1. Cr4CoCuS8 (space group F-43m), neutral Vac_S (next to 3 Cr and 1 Cu), 28-site supercell, all Δμ = 0 relative to the elemental phases: HSE (remark: doubtful: it includes the strain energy of another functional's geometry) energy of formation 1.4 eV
2. CsClF (space group I4/mmm), (110) surface, 12.0 Å film: HSE mean NN distance 2.473 Å, vertical distance between the film's topmost and bottommost nuclei 9.227 Å, minimum interatomic distance 2.048 Å
3. Mg2HgS2Se (space group P3m1): GGA-PBEsol cell length a 4.119 Å, c 10.05 Å, density 4.413 g/cm^3, mean NN distance 2.496 Å, mean separation ⟨d⟩ between sulfur and its 4 closest neighbors 2.482 Å
4. Pt3TaCa2Ge4 (space group C222), Al_Ge (site 3 of 3), on 1 of 12 sublattice sites: r²SCAN density of states N(E) averaged over approximately E_F ± 0.4 eV 0.416 states/eV per atom
5. MnAu5Al (space group P4/mmm), neutral Mn vacancy, 28-atom cell: PBEsol+DMFT maximum long-time d-shell magnetic moment in the paramagnetic phase 3.985 μB, largest instantaneous d-shell magnetic moment 4.052 μB
6. RhZr2Mg (space group P4mm): EV93 density of states N(E) averaged over approximately E_F ± 0.4 eV 0.593 states/eV per atom
7. BiPbPO5 (space group P-1): BLYP (remark: doubtful: it includes the strain energy of another functional's geometry) E_form -1.6 eV per atom
8. MgGaAlSe2Te2 (space group P1), Sb substituting for Se (site 1 of 2), 1 in 10: HSE calculated largest energy gap near the Fermi level 1.262 eV, calculated HOMO-LUMO gap 1.262 eV, total spin moment per cell 1 μB, maximum atom-resolved spin moment 0.348 μB
9. Al5ZrSc2 (space group I4/mmm), neutral Zr_Sc, 32-site supercell, all Δμ = 0 relative to the elemental phases: MS-B86bl (remark: doubtful: it includes the strain energy of another functional's geometry) energy of formation -0.1 eV
10. Al5Pt4Rh (101) surface (space group P4/m), d_slab = 11.3 Å: HISS calculated band gap 0.0 eV
11. ordered ZnS0.2Se0.6Te0.2 (11-20) surface (space group R3m), d_slab = 8.0 Å: r²SCAN+rVV10+SOC (remark: doubtful: it includes the strain energy of another functional's geometry) specific surface energy 0.5 J/m²
12. MgZr3Co2 (space group P4/mmm), (101) surface, 5.9 Å film: GGA-PBEsol specific surface energy 1.8 J/m²
13. Cd2MgSSe2 (001) surface (space group Immm), d_slab = 11.7 Å: HSE electron affinity (EA) 4.8 eV
14. CuV4Te8 (001) surface (space group F-43m), d_slab = 10.7 Å: GGA-PBEsol workfunction 4.9 eV
15. Zn2CdSSe2 (space group I-4m2): BLYP (remark: doubtful: it includes the strain energy of another functional's geometry) E_form -0.7 eV per atom
16. MgRbSbBr6 (11-20) surface (space group P312), d_slab = 3.5 Å: GGA-PBEsol (remark: doubtful: the cell's symmetry or starting geometry may have kept it from a lower structure) electron affinity (EA) 4.2 eV